r2SCAN predicts that W substituting for Si at the (101) twin boundary in MnP-type NiSi (0.99 solute atoms per nm²) (remark: not checked against measurements; a lower structure may exist) has a segregation energy from the same sort of site in bulk NiSi (negative if bound) (most stable site) of -1.39 eV.